Calculated properties

## AlGa2BNP3 in Pm
DFT-PBEsol results
mean Ga NN distance: 2.012 angstrom
mean Al NN distance: 1.892 angstrom